Calculations on benitoite-type TiBaSi3O9 with AM05 yield a rigidity modulus μ of the isotropic aggregate of 57.8 GPa, an effective isotropic Young modulus Y of 148 GPa, a ν_iso of 0.278, a C11 of 180 GPa, a C12 of 61.9 GPa and a C13 of 77.4 GPa.